Computed values

Compound, Space group, Case, Method, H-Si bond distance at the defect in the 64-site cell with one k-point [angstrom]
diamond cubic Si, Fd-3m, "Bi on Si's site next to interstitial H, charge 0, C3v symmetry", PBEsol at r2SCAN's lattice, 1.573